## NiPtSi2 [Pmn2_1, #31], +1% uniaxial strain along [010]
SevenNet-0 (machine-learned potential) results
ΔE vs. the undeformed cell: 0.395 meV/atom
σ_uniaxial (tensile > 0): 0.921 GPa

## ordered Al0.625Ga0.375N [P-4, #81], -1.2% biaxial strain in the (100) plane
PBE+D4 results
ΔE vs. the undeformed cell: 2.714 meV/atom
mean in-plane stress σ∥ (positive = tensile): -3.407 GPa

## ClFeO [P2/c, #13], -1.5% uniaxial strain along [100], other dimensions held
LDA+U results
remark: doubtful: it includes the strain energy of another functional's geometry
ΔE vs. the undeformed cell: -7.117 meV/atom

## Ag6AuPd [P4/mmm, #123], -2.4% biaxial strain in the (001) plane, other dimensions held
MACE-MPA-0 (machine-learned potential) results
ΔE vs. the undeformed cell: 14.23 meV/atom
mean in-plane stress σ∥ (positive = tensile): -5.828 GPa

## MoTe2, 2D form, +1% uniaxial strain in its plane, at right angles to a shortest lattice vector
PET-MAD-S 1.6 (machine-learned potential) results
ΔE vs. the undeformed cell: 0.772 meV/atom
in-plane uniaxial stress (+ tensile, − compressive): 0.729 N/m

## ordered SnHf0.5Ti0.5O3 [Amm2, #38], +2.4% uniaxial strain along [001]
PET-MAD-S 1.6 (machine-learned potential) results
ΔE vs. the undeformed cell: 2.487 meV/atom
σ_uniaxial (tensile > 0): 2.411 GPa

## cubic Br3CsPb [Pm-3m, #221], -2% biaxial strain in the (111) plane
GGA-PBE results
ΔE vs. the undeformed cell: 2.218 meV/atom
mean in-plane stress σ∥ (positive = tensile): -0.398 GPa

## ordered Hf0.75Ti0.25O2 [P2/m, #10], +1% biaxial strain in the (100) plane
SCAN results
ΔE vs. the undeformed cell: 2.287 meV/atom
mean in-plane stress σ∥ (positive = tensile): 3.303 GPa

## ordered BeZn0.5Cd0.5O2 [Pm, #6], -1% uniaxial strain along [100]
MACE-MPA-0 (machine-learned potential) results
ΔE vs. the undeformed cell: 0.467 meV/atom
σ_uniaxial (tensile > 0): -1.512 GPa

## rhombohedral MoS2, +1% uniaxial strain along [0001]
GFN1-xTB (tight binding) results
remark: doubtful: it relaxed to a cell whose proportions differ from the given one's by over 8%
ΔE vs. the undeformed cell: 0.386 meV/atom
σ_uniaxial (tensile > 0): 0.662 GPa

## ordered MoSe0.5S1.5, 2D form, -1.6% biaxial strain in its plane
Stillinger-Weber (force field) results
ΔE vs. the undeformed cell: 6.331 meV/atom
mean normal membrane stress (tension positive): -2.273 N/m

## C2NbSc [R-3m, #166], +0.5% biaxial strain in the (0001) plane
vdW-DF-C09 results
remark: doubtful: it includes the strain energy of another functional's geometry
ΔE vs. the undeformed cell: 3.205 meV/atom

## ZrPtS4, sheet, +1.6% uniaxial strain along a shortest lattice vector, other dimensions held
GGA-PBE results
ΔE vs. the undeformed cell: 2.365 meV/atom
in-plane uniaxial stress (+ tensile, − compressive): 1.365 N/m

## ordered Hf0.4Zr0.6N [R-3m, #166], -1.5% biaxial strain in the (0001) plane
PET-MAD-S 1.6 (machine-learned potential) results
ΔE vs. the undeformed cell: 6.053 meV/atom
mean in-plane stress σ∥ (positive = tensile): -5.462 GPa

## CGe3Si2Sn2 [Cm, #8], +3% biaxial strain in the (100) plane
PET-OMat-S (machine-learned potential) results
ΔE vs. the undeformed cell: 15.04 meV/atom
mean in-plane stress σ∥ (positive = tensile): 3.464 GPa

## Ag3BO3 [R-3c], +0.75% biaxial strain in the (0001) plane
PET-OMAD-S (machine-learned potential) results
remark: doubtful: it relaxed to a cell whose proportions differ from the given one's by over 8%
ΔE vs. the undeformed cell: 0.387 meV/atom
mean in-plane stress σ∥ (positive = tensile): 0.706 GPa

## ordered Hf0.625Zr0.375N [Cm, #8], -2% uniaxial strain along [010]
PET-OMAD-S (machine-learned potential) results
ΔE vs. the undeformed cell: 4.633 meV/atom
σ_uniaxial (tensile > 0): -6.520 GPa

## ordered Sn0.25Si0.75 [R3m, #160], +1.5% uniaxial strain along [11-20]
GFN1-xTB (tight binding) results
ΔE vs. the undeformed cell: 1.452 meV/atom
σ_uniaxial (tensile > 0): 1.300 GPa

## MoNbW2 [Pm, #6], +1.5% uniaxial strain along [100], other dimensions held
PET-MAD-S 1.6 (machine-learned potential) results
ΔE vs. the undeformed cell: 3.471 meV/atom
σ_uniaxial (tensile > 0): 4.446 GPa

## BN [P-6m2, #187], +1% biaxial strain in the (0001) plane
rev-vdW-DF2 results
ΔE vs. the undeformed cell: 5.761 meV/atom
mean in-plane stress σ∥ (positive = tensile): 10.29 GPa

## trigonal Se, +1% biaxial strain in the (0001) plane
MACE-MPA-0+D3(BJ) (machine-learned potential) results
remark: doubtful: it relaxed to a cell whose proportions differ from the given one's by over 8%
ΔE vs. the undeformed cell: 0.435 meV/atom
mean in-plane stress σ∥ (positive = tensile): 0.239 GPa

## defect chalcopyrite CdGa2Se4, +4.5% biaxial strain in the (001) plane, other dimensions held
LDA results
ΔE vs. the undeformed cell: 24.22 meV/atom
mean in-plane stress σ∥ (positive = tensile): 3.182 GPa

## Chevrel phase CaMo6S8, +1.6% uniaxial strain along [0001]
PET-OMat-S (machine-learned potential) results
ΔE vs. the undeformed cell: 2.178 meV/atom
σ_uniaxial (tensile > 0): 2.265 GPa

## ordered PbHf0.5Ti0.5O3 [Pmm2, #25], +2.4% biaxial strain in the (001) plane
GGA-PBEsol results
ΔE vs. the undeformed cell: 11.19 meV/atom
mean in-plane stress σ∥ (positive = tensile): 5.798 GPa

## AsO10PSb2 [C2, #5], +1.5% uniaxial strain along [001], other dimensions held
PET-OMAD-S (machine-learned potential) results
ΔE vs. the undeformed cell: 1.970 meV/atom
σ_uniaxial (tensile > 0): 3.179 GPa

## Co3Fe4Pt [Cmmm, #65], +1% uniaxial strain along [010]
EAM (force field) results
ΔE vs. the undeformed cell: 0.345 meV/atom
σ_uniaxial (tensile > 0): 0.964 GPa

## A15 CoV3, +1.6% biaxial strain in the (001) plane
MEAM (force field) results
ΔE vs. the undeformed cell: 4.775 meV/atom
mean in-plane stress σ∥ (positive = tensile): 3.658 GPa

## 4H-SZn, -4.5% biaxial strain in the (0001) plane, other dimensions held
Stillinger-Weber (force field) results
ΔE vs. the undeformed cell: 80.82 meV/atom
mean in-plane stress σ∥ (positive = tensile): -20.30 GPa

## Ba2O6PbSn [Fm-3m, #225], -0.8% biaxial strain in the (110) plane
CHGNet 0.3.0 (machine-learned potential) results
ΔE vs. the undeformed cell: 1.122 meV/atom
mean in-plane stress σ∥ (positive = tensile): -1.443 GPa

## ordered BiTe0.5Se0.5 [P3m1, #156], +2% biaxial strain in the (0001) plane, other dimensions held
PBE+D3(BJ) results
ΔE vs. the undeformed cell: 7.771 meV/atom
mean in-plane stress σ∥ (positive = tensile): 1.910 GPa

## O3PbZr [P4mm, #99], -0.75% biaxial strain in the (001) plane
PET-MAD-S 1.6 (machine-learned potential) results
ΔE vs. the undeformed cell: 1.160 meV/atom
mean in-plane stress σ∥ (positive = tensile): -1.694 GPa

## Ta3Ti2C5 [C2/m], +1.5% uniaxial strain along [010], other dimensions held
MACE-MPA-0 (machine-learned potential) results
ΔE vs. the undeformed cell: 4.982 meV/atom
σ_uniaxial (tensile > 0): 9.625 GPa